Formula	Space group	Theory	Sc–Rh nearest-neighbor distance [Å]	First-neighbor distance r(Ag–Ag) [Å]	Sc–Ag nearest-neighbor distance [Å]
Sc₄RhAg	F4̄3m	r²SCAN	2.66	2.95	2.97